At the r2SCAN level, AgGe₂SbTe₄ (space group R3̄m, rhombohedral) shows a calculated density of 6.62 g/cm3, an energy above the lowest-energy combination of other phases of 62 meV per atom and a crystal binding energy relative to isolated atoms of 2.82 eV/atom.
According to r2SCAN+U, AlFeBP₃O₁₂ (space group P3̄, trigonal) has a calculated density of 3.13 g/cm3 and an energy above the lowest-energy combination of other phases of 6 meV per atom.
According to r2SCAN+rVV10, Sn₂AsTe (space group R3̄m, rhombohedral) has a calculated density of 6.74 g/cm3, a crystal binding energy relative to isolated atoms of 3.28 eV/atom and an electronic DOS g(EF) of 0.545 per eV per atom.
According to r2SCAN, IrOs₄Ru₂ (space group P6₃/mmc, hexagonal) has a calculated density of 19.72 g/cm3, an energy above the lowest-energy combination of other phases of 2 meV per atom, a crystal binding energy relative to isolated atoms of 7.48 eV/atom and an electronic DOS g(EF) of 0.67 per eV per atom.
According to r2SCAN, Al₂Rh₁₃ (space group P1̄, triclinic) has a calculated density of 11.24 g/cm3, an energy above the lowest-energy combination of other phases of 53 meV per atom, a crystal binding energy relative to isolated atoms of 5.45 eV/atom and an electronic DOS g(EF) of 1.00 per eV per atom.
According to r2SCAN+rVV10, ZnIr2Te4 (space group Fd-3m) has a calculated density of 9.10 g/cm3, an energy above the lowest-energy combination of other phases of 48 meV per atom and a crystal binding energy relative to isolated atoms of 4.17 eV/atom.
At the r2SCAN+rVV10 level, AuK₄I₃ (space group Cmmm, orthorhombic) shows a calculated density of 3.69 g/cm3, an energy above the lowest-energy combination of other phases of 41 meV per atom and a crystal binding energy relative to isolated atoms of 2.78 eV/atom.
According to r2SCAN, CdZnSe2 (space group P-4m2) has a calculated density of 5.44 g/cm3, an energy above the lowest-energy combination of other phases of 15 meV per atom and a crystal binding energy relative to isolated atoms of 2.69 eV/atom.